Computed values

Calculations on Sr substituting for La (site 1 of 2) in CaLa2Ir in R3m (1 in 14) with vdW-DF3-opt1 yield a density of states within about 0.4 eV of the Fermi energy of 0.999 states/eV per atom.
Calculations on the (100) MgZn2S3 surface in No. 36 (film thickness 5.8 Å) with HSE06 yield a calculated lowest direct bandgap of 4.220 eV.
Calculations on a neutral Ca vacancy in Ca2Pt4Ga3Al in P-4m2 (30-atom cell, from the pure elements) with r²SCAN yield a formation energy of 3.34 eV.
Calculations on LaAuZn2 in Cmcm with PBEsol yield a bulk modulus of 86 GPa.
Calculations on an In_Pd center in Ba5Pd2Sn in No. 69 (on 1 of 8 sublattice sites) with r²SCAN yield a calculated energy of the lowest unoccupied state relative to the highest occupied state of 0.000 eV.
With r²SCAN, we obtain for the (100) Cs2Te3 surface in No. 71 (film thickness 4.4 Å) a conduction band minimum below the vacuum level of 2.33 eV.
With r²SCANh, we obtain for HgZn2CdS4 in No. 6 (remark: doubtful: it includes the strain energy of another functional's geometry) an E_mix (ref. HgZn3S4 and HgCd3S4, both Amm2) of 18.39 meV atom⁻¹.
Calculations on an In_Mg center (12-fold site) in Mg9LaGa3 in No. 2 (on 1 of 18 sublattice sites) with r²SCAN+SOC yield a density of states within about 0.4 eV of the Fermi energy of 0.381 states/eV per atom.